First-principles data

r²SCAN predicts that a neutral As vacancy in chalcopyrite MgSnAs2 in I-42d (32-atom cell) (remark: doubtful) has a total magnetic moment per cell of 0.997 μ_B.

DFT-LDA predicts that neutral Cu(In) in Cu2 In1 O4 Sc1 in P-3m1 (under -1% of biaxial strain in the (0001) plane, 32-atom cell) has a total magnetic moment per cell of 0.000 μ_B and a largest single-site spin moment (m_max) of 0.000 μ_B.

DFT-LDA gives neutral V(N) (next to 2 B) in ordered Ga0.5Al0.5BN2 in Amm2 (32-atom cell) a total magnetic moment per cell of 0.962 μ_B and a largest single-site spin moment (m_max) of 0.059 μ_B.

rev-vdW-DF2 predicts that N(O) (3-fold site) in H1 O2 Sc1 in Cmc21 (6.25% N) has a total magnetic moment per cell of 0.999 μ_B.

RPBE predicts that neutral H(i) in M'-YTaO4 in P2/c (24-atom cell) (remark: doubtful) has a total magnetic moment per cell of 1 μ_B.

DFT-LDA predicts that Mo substituting for Cr (6-fold site) in Cr2F5 in C2/c (1 in 8) has a total magnetic moment per cell of 28 μ_B and a largest single-site spin moment (m_max) of 2.874 μ_B.

HSE gives As(Si) (next to 4 Si) in ordered Si0.75Sn0.25 in P-4m2 (under +1.6% of biaxial strain in the (001) plane, 1 in 24) (remark: doubtful) a total magnetic moment per cell of 0.202 μ_B and a largest single-site spin moment (m_max) of 0.005 μ_B.

DFT-LDA predicts that Bi(W) (site 1 of 2) in a sheet of Mo1 S6 W2 (25% Bi) (remark: doubtful) has a total magnetic moment per cell of 0.002 μ_B and a largest single-site spin moment (m_max) of 0.001 μ_B.

r²SCAN predicts that Sb(Si) (site 2 of 2) in O4 Si1 Ti1 in P2 (1 in 6) has a total magnetic moment per cell of 1 μ_B and a largest single-site spin moment (m_max) of 0.230 μ_B.

PBE+D3(BJ) predicts that neutral V(Mo) in ordered W0.5Mo0.5S2 in R3m (24-atom cell) (remark: doubtful: the moment doesn't fit the electron count, so bands are partly filled on this k-mesh) has a total magnetic moment per cell of 1.841 μ_B and a largest single-site spin moment (m_max) of 0.244 μ_B.

GGA-PBEsol predicts that neutral V(O) (site 1 of 3) in ordered Hf0.25Ti0.75O2 in Cmmm (24-atom cell) (remark: doubtful: the moment doesn't fit the electron count, so bands are partly filled on this k-mesh) has a total magnetic moment per cell of 1.626 μ_B and a largest single-site spin moment (m_max) of 0.294 μ_B.

GGA-PBEsol gives As(Se) (site 1 of 4) in a sheet of Ge1 S2 Se4 Sn2 (12.5% As) (remark: doubtful) a total magnetic moment per cell of 0.314 μ_B and a largest single-site spin moment (m_max) of 0.040 μ_B.

GGA-PBE gives neutral V(Mg) (next to 1 S and 3 Se) in ordered MgS0.5Se0.5 in R3m (32-atom cell) a total magnetic moment per cell of 1.999 μ_B and a largest single-site spin moment (m_max) of 0.363 μ_B.

GGA-PBE predicts that neutral V(Cs) in vacancy-ordered double perovskite Cs2PdI6 (36-atom cell) (remark: doubtful) has a total magnetic moment per cell of 0.928 μ_B.

r²SCAN gives N substituting for O in CaCl2-type TiO2 in Pnnm (under -1.5% of biaxial strain in the (100) plane, 1 in 32) a total magnetic moment per cell of 1 μ_B and a largest single-site spin moment (m_max) of 0.622 μ_B.

optB88-vdW predicts that Nb(Zr) in ordered Zr0.5Ti0.5S2 in P-3m1 (1 in 4) (remark: doubtful) has a total magnetic moment per cell of 0.096 μ_B and a largest single-site spin moment (m_max) of 0.041 μ_B.

GGA-PBEsol gives F substituting for O in Si2N2O in Cmc21 (1 in 6) a total magnetic moment per cell of 0.943 μ_B and a largest single-site spin moment (m_max) of 0.137 μ_B.

TPSS gives Sn(Sb) (site 1 of 3) in a sheet of Bi1 Sb3 Se6 (1 in 6) (remark: doubtful: the moment doesn't fit the electron count, so bands are partly filled on this k-mesh) a total magnetic moment per cell of 0.777 μ_B and a largest single-site spin moment (m_max) of 0.154 μ_B.

GGA-PBE gives neutral Nb(Na) in ordered Na0.5Li0.5Ta0.5Nb0.5O3 in R3 (40-atom cell) a total magnetic moment per cell of 2.001 μ_B and a largest single-site spin moment (m_max) of 1.096 μ_B.

GGA-PBE predicts that Co(Ru) in Ru1 S2 in Pnnm (1 in 8) has a total magnetic moment per cell of 0.987 μ_B and a largest single-site spin moment (m_max) of 0.833 μ_B.

GGA-PBE predicts that neutral V(In) in a sheet of In1 S1 (36-atom cell) (remark: doubtful) has a total magnetic moment per cell of 0.932 μ_B.

GGA-PBE gives neutral V(Sn) in O6 Si2 Sn1 in C2/c (36-atom cell) a total magnetic moment per cell of 4 μ_B and a largest single-site spin moment (m_max) of 0.581 μ_B.

PBE+D3(BJ) predicts that Sb(Te) in ordered InTe0.25Se0.5S0.25 in P3m1 (1 in 4) (remark: doubtful: the moment doesn't fit the electron count, so bands are partly filled on this k-mesh) has a total magnetic moment per cell of 0.557 μ_B and a largest single-site spin moment (m_max) of 0.117 μ_B.

r2SCAN+rVV10 gives a neutral Cd vacancy (site 3 of 6) in Cd3SSe2 in P3m1 (36-atom cell) (remark: doubtful: the moment doesn't fit the electron count, so bands are partly filled on this k-mesh) a total magnetic moment per cell of 1.467 μ_B and a largest single-site spin moment (m_max) of 0.181 μ_B.